DFT results

| compound | space group | functional | result |
|---|---|---|---|
| Al2MgSe4 | I-4 | r2SCAN+rVV10 | elastic modulus c16 1.9 GPa |
| copper indium diselenide (CuInSe2) | I-42m | r2SCAN+rVV10 | elastic modulus c11 41.6 GPa; elastic modulus c12 33.3 GPa; elastic modulus c13 16.0 GPa; elastic modulus c33 36.9 GPa; elastic modulus c44 7.6 GPa; elastic modulus c66 36.8 GPa |
| lithium tetrafluoroberyllate (Li2BeF4) | R-3 | DFT-r2SCAN | elastic modulus c11 76.5 GPa; elastic modulus c12 45.1 GPa; elastic modulus c13 35.2 GPa; elastic modulus c33 104 GPa; elastic modulus c44 16.7 GPa; elastic modulus c14 0.6 GPa |
| GeNdRh | Pnma | DFT-r2SCAN | elastic modulus c11 184 GPa; elastic modulus c12 74.2 GPa; elastic modulus c13 108 GPa; elastic modulus c22 179 GPa; elastic modulus c23 86.1 GPa; elastic modulus c33 101 GPa |
| FeGe2HfZr | C2/m | DFT-r2SCAN | elastic modulus c11 242 GPa; elastic modulus c12 122 GPa; elastic modulus c13 51.8 GPa; elastic modulus c22 221 GPa; elastic modulus c23 92.5 GPa; elastic modulus c33 273 GPa |
| CaZr4(PO4)6 | R-3 | DFT-r2SCAN | elastic modulus c15 0.5 GPa |
| Ag2FeSbO6 | P21/c | r2SCAN+U | elastic modulus c46 -4.3 GPa |
| Ba3Bi4Pd2 | C2/m | r2SCAN+rVV10 | elastic modulus c46 6.1 GPa |
| Ti5Rh6Ge | P2/m | DFT-r2SCAN | elastic modulus c11 331 GPa; elastic modulus c12 141 GPa; elastic modulus c13 160 GPa; elastic modulus c22 338 GPa; elastic modulus c23 132 GPa; elastic modulus c33 337 GPa |
| double perovskite La2MnO6Ti | - | r2SCAN+U | elastic modulus c11 270 GPa; elastic modulus c12 121 GPa; elastic modulus c13 121 GPa; elastic modulus c22 217 GPa; elastic modulus c23 111 GPa; elastic modulus c33 249 GPa |
| Ba2Cu(AsO4)2 | C2/m | DFT-r2SCAN | elastic modulus c46 2.5 GPa |
| AuPd2Zn | I4/mmm | DFT-r2SCAN | elastic modulus c11 184 GPa; elastic modulus c12 141 GPa; elastic modulus c13 157 GPa; elastic modulus c33 186 GPa; elastic modulus c44 67.7 GPa; elastic modulus c66 42.9 GPa |